Computed values

TiN(100) (clean surface), tricarbonyl(trimethylenemethane)ruthenium adsorbed on a full inhibitor layer of thiophene (bound by thiophene → C4H3S* + ½ H2; 3.9 per nm²), surface cell area 1.78 nm²
functional: r2SCAN+rVV10
closest O···Ti contact, O of the molecule to Ti of the surface: 2.41 angstrom
h(Ru) of the precursor above the uppermost heavy atom of the unperturbed layer: 0.7 angstrom
Q_Bader(adsorbate): -0.06 e

bare C54-TiSi2(001), dicarbonyl(methylcyclopentadienyl)(nitrosyl)molybdenum adsorbed, 1.57 nm² cell
functional: r2SCAN+rVV10
remark: the adsorbed molecule has a nearly broken bond; the slab has a lower form
closest O···Ti contact, O of the molecule to Ti of the surface: 1.89 angstrom
closest N···Si contact, N of the molecule to Si of the surface: 1.79 angstrom
closest Mo···Si contact, Mo of the molecule to Si of the surface: 2.52 angstrom
adsorption-induced elongation of the molecule's longest-stretched N-O bond: 26 %
Q_Bader(adsorbate): -3.94 e